According to DFT-LDA, AgCuGa2 (I-4m2) has a density of states within about 0.2 eV of the Fermi energy of 0.336 states/eV per atom and an average Fermi velocity of 10.30 10⁵ m/s.
According to DFT-LDA, AlGa2Ni3 (#164) has a density of states within about 0.2 eV of the Fermi energy of 0.412 states/eV per atom.
At the r2SCAN meta-GGA level, Zr6CdGa (Pm-3) shows a density of states within about 0.2 eV of the Fermi energy of 0.547 states/eV per atom.
According to r2SCAN meta-GGA, BaCaCu4Si4 (Cmmm) (on the lattice of BaCaAu4Si4) has a density of states within about 0.2 eV of the Fermi energy of 0.375 states/eV per atom.